rVV10 run on CO2 (carbon dioxide) [#136], at p = 1 GPa finished: computed band gap = 6.2 eV
GW (G₀W₀@r2SCAN) run on In7Te10 [#155], at p = 6 GPa finished: computed band gap = 1.5 eV
HSE06 run on Na2TeF6 [#162], P-31m-type order, 33% pairs of dissimilar atoms finished: computed band gap = 3.5 eV
r²SCAN run on Au2Co2TeO6 [#12] finished: computed band gap = 0.4 eV
AM05 run on MgTaO3 [#63] finished: computed band gap = 0.0 eV
DD-r2SCANH run on TeAsCl [#156] finished: computed band gap = 1.8 eV
r2SCAN+rVV10 run on SrScNi2Ga2 [#164] finished: computed band gap = 0.0 eV
HSEsol run on Li7Mg5Ni4Ag2 [#8], +1% equibiaxial strain in (001) finished: computed band gap = 0.0 eV